Bi$_{2}$W$_{5}$Ta$_{6}$ (space group I4/mmm, No. 139) by DFT-r2SCAN -> net magnetic moment μ 0.00 μB/atom
YCuH4 (space group P4/nbm) by DFT-r2SCAN -> calculated density 4.43 g/cm^3, E$_{compound}$ − E$_{competing}$ phases 162 meV/atom, atomization energy per atom 3.21 eV atom⁻¹
chalcopyrite InLiS$_{2}$ by r²SCAN+rVV10 -> calculated density 3.44 g/cm^3, E$_{compound}$ − E$_{competing}$ phases -46 meV/atom, atomization energy per atom 3.73 eV atom⁻¹ [measured: InLiS2 (orthorhombic, Pna21): density = 3.54 g/cm³]
Ru$_{2}$LaCa$_{2}$O$_{7}$ (space group Cmc2$_{1}$, No. 36) by r²SCAN+rVV10 (remark: the magnetic order is undecided) -> maximum atomic magnetic moment μ$_{max}$ 0.88 Bohr magnetons, μ$_{0M}$ 0.00 T, unsigned degree of spin polarisation at E$_{F}$ 0.00 %, energy gain of the FM state over the most stable alternative spin configuration -4 meV per magnetic atom